{"formula": "Ga7AlAs2Sb6", "sg": "Pm", "case": "neutral Ga vacancy (site 7 of 7), 32-atom cell, from the pure elements", "xc": "r²SCAN", "defect formation enthalpy ΔHf [eV]": 2.47}